DFT results

compound	symmetry	system	theory	remark	result
Zn5S2SeTe2	Cm	(001) biaxial strain, ε = -2%	Stillinger-Weber (force field)	-	energy difference ΔE with respect to the unstrained lattice 8.345 meV atom⁻¹; average in-plane stress (σ_xx + σ_yy)/2 (tensile > 0) -2.857 GPa
HgZnO2	C2/c	(001) biaxial strain, ε = -1.5%	CHGNet 0.3.0 (machine-learned potential)	-	energy difference ΔE with respect to the unstrained lattice 2.088 meV atom⁻¹; average in-plane stress (σ_xx + σ_yy)/2 (tensile > 0) -1.534 GPa
Bi2Te3-type In2Te3	-	+4.5% [11-20] uniaxial strain	optB88-vdW	-	energy difference ΔE with respect to the unstrained lattice 8.758 meV atom⁻¹; uniaxial stress (tension positive) 1.854 GPa
Ag2CdVTe4	I-42m	-1.5% uniaxial strain along [001]	SevenNet-0 (machine-learned potential)	-	energy difference ΔE with respect to the unstrained lattice 0.286 meV atom⁻¹; uniaxial stress (tension positive) -0.188 GPa
AlGa3NAs3	Pm	(001) biaxial strain, ε = -0.5%	B3LYP	-	energy difference ΔE with respect to the unstrained lattice 0.506 meV atom⁻¹; average in-plane stress (σ_xx + σ_yy)/2 (tensile > 0) -0.792 GPa
SnMgPb2Te4	R3m	(11-20) biaxial strain, ε = -1%	DFT-PBEsol	-	energy difference ΔE with respect to the unstrained lattice 1.639 meV atom⁻¹; average in-plane stress (σ_xx + σ_yy)/2 (tensile > 0) -0.861 GPa
YSc2AlN4	Cmmm	+2.4% biaxial strain in the (010) plane	rSCAN	-	energy difference ΔE with respect to the unstrained lattice 12.85 meV atom⁻¹; average in-plane stress (σ_xx + σ_yy)/2 (tensile > 0) 7.175 GPa
AlGaNP	P3m1	+1.5% [0001] uniaxial strain	DFT-HSE06	-	energy difference ΔE with respect to the unstrained lattice 2.746 meV atom⁻¹; uniaxial stress (tension positive) 3.879 GPa
rock-salt MgSe	Fm-3m	-4.5% [111] uniaxial strain	DFT-PBEsol	-	energy difference ΔE with respect to the unstrained lattice 13.84 meV atom⁻¹; uniaxial stress (tension positive) -4.759 GPa
MnBa2TeO6	Fm-3m	(001) biaxial strain, ε = -0.75%	MACE-MPA-0 (machine-learned potential)	not the ground state	energy difference ΔE with respect to the unstrained lattice 0.929 meV atom⁻¹; average in-plane stress (σ_xx + σ_yy)/2 (tensile > 0) -1.393 GPa
AlInPAs	Pmm2	-3.6% (010) biaxial strain, out-of-plane dimension fixed	DFT (LDA)	-	energy difference ΔE with respect to the unstrained lattice 36.47 meV atom⁻¹; average in-plane stress (σ_xx + σ_yy)/2 (tensile > 0) -7.258 GPa
ceria (CeO2)	-	[001], [110] shear strain component = +1.5%	DFT-r2SCAN	-	energy difference ΔE with respect to the unstrained lattice 0.522 meV atom⁻¹; stress in shear 0.828 GPa
TaB	Cmcm	+4.5% shear strain between [100] and [010]	MACE-MPA-0 (machine-learned potential)	-	energy difference ΔE with respect to the unstrained lattice 18.31 meV atom⁻¹; stress in shear 11.49 GPa
ScSr2O3Cl	P4/nmm	-3% [110] uniaxial strain	SevenNet-l3i5+D3(BJ) (machine-learned potential)	-	energy difference ΔE with respect to the unstrained lattice 7.370 meV atom⁻¹; uniaxial stress (tension positive) -4.745 GPa
B3 MgTe	-	[001], [110] shear strain component = +4.5%	DFT-PBEsol	-	energy difference ΔE with respect to the unstrained lattice 3.465 meV atom⁻¹; stress in shear 0.740 GPa
SnCu2Cl6	R3	(0001) biaxial strain, ε = -1.5%	r2SCAN+D3(BJ)	-	energy difference ΔE with respect to the unstrained lattice 2.248 meV atom⁻¹; average in-plane stress (σ_xx + σ_yy)/2 (tensile > 0) -1.090 GPa
Mg5CaSe6	C2/m	(100) biaxial strain, ε = +1%	DFT-PBEsol	-	energy difference ΔE with respect to the unstrained lattice 1.621 meV atom⁻¹; average in-plane stress (σ_xx + σ_yy)/2 (tensile > 0) 1.214 GPa
β-Ga2O3	C2/m	-2.4% uniaxial strain along [100]	PET-MAD-S 1.6 (machine-learned potential)	-	energy difference ΔE with respect to the unstrained lattice 3.275 meV atom⁻¹; uniaxial stress (tension positive) -4.078 GPa
BiNiLa	F-43m	[001], [110] shear strain component = +3.6%	DFT-PBEsol	-	energy difference ΔE with respect to the unstrained lattice 2.777 meV atom⁻¹; stress in shear 1.013 GPa
Sn3S2Se4	P3m1	-1% uniaxial strain along [0001]	SevenNet-l3i5+D3(BJ) (machine-learned potential)	-	energy difference ΔE with respect to the unstrained lattice 0.168 meV atom⁻¹; uniaxial stress (tension positive) -0.220 GPa
GaAl3AsSb3	R3m	-1.5% uniaxial strain along [1-100]	PET-OMat-S+D3(BJ) (machine-learned potential)	-	energy difference ΔE with respect to the unstrained lattice 1.525 meV atom⁻¹; uniaxial stress (tension positive) -1.191 GPa
In2AlN3	P-3m1	-0.8% biaxial strain in the (0001) plane	DFT-PBEsol	-	energy difference ΔE with respect to the unstrained lattice 2.265 meV atom⁻¹; average in-plane stress (σ_xx + σ_yy)/2 (tensile > 0) -3.799 GPa
kesterite SnZnCu2S4	-	(001) biaxial strain, ε = +3.6%	r2SCAN+SOC	-	energy difference ΔE with respect to the unstrained lattice 12.87 meV atom⁻¹; average in-plane stress (σ_xx + σ_yy)/2 (tensile > 0) 2.807 GPa
alpha-Al4SiC4	-	+2.25% [11-20] uniaxial strain, lateral dimensions fixed	r2SCAN+D3(BJ)-ATM	-	energy difference ΔE with respect to the unstrained lattice 6.494 meV atom⁻¹; uniaxial stress (tension positive) 8.130 GPa